First-principles data

Calculations on aqueous [Sc(C2H7O7P2)(H2O)6]²⁺ (square antiprismatic, singlet, ligand bound by 2 phosphoryl O, protonated at alcohol O and phosphoryl O ×3; ligand, in any protonation state: 1-hydroxyethane-1,1-diphosphonate) with ωB97M-V/SMD//B3LYP-D4 with no outer waters yield an IAO charge on Sc of 1.42 e, an IAO charge on the 1-hydroxyethane-1,1-bisphosphonate ligand of -0.33 e, an IAO charge per coordinated H2O (avg.) of 0.15 e and a partial charge on the most positive H atom from intrinsic atomic orbital analysis of 0.455 e.